Computed values

crystal  symmetry  case  theory  remark  result
N/Cu(110) with 11.2 N atoms nm⁻² adsorbed on the originally clean surface  -  0.72 nm² cell  r²SCAN+rVV10  a rebuilt layer, which a real surface needn't reach; from a provisional projection  mean ICOHP of the intact back bonds to Cu before the modification (surface Cu bonded to 2 N of the added atoms) -0.86 eV; mean ICOHP of the intact back bonds to Cu after the modification (surface Cu bonded to 2 N of the added atoms) -0.49 eV
rutile TiO2 codoped with 2 Ta_Ti and 2 N_O per 8 f.u.  -  lowest arrangement found, stress-free, space group P1  DD-PBE0 on r²SCAN+rVV10 geometries  not checked against measurements  theoretical band gap 2.76 eV
tetragonal Hf0.5Zr0.5O2 (P42/nmc) whose O sites are 4.69% vacant, uncompensated  -  stress-free, one quasi-random Hf16Zr16O61 cell  r²SCAN+rVV10  this method missed its lab check  mean static permittivity (at fixed strain) 57.4; lowest principal static permittivity (at fixed strain) 18.3; middle principal static permittivity (at fixed strain) 70.2; highest principal static permittivity (at fixed strain) 83.8
Ba3Rh4Ge16  I4/mmm, no. 139  r2SCAN structure  LAK  -  product ρλ of resistivity and mean free path (constant mean free path, along a) 18.4 ×10⁻¹⁶ Ω m²; product ρλ of resistivity and mean free path (constant mean free path, along c) 31.9 ×10⁻¹⁶ Ω m²; product ρλ of resistivity and mean free path (constant mean free path, from the conductivity's mean over directions) 21.5 ×10⁻¹⁶ Ω m²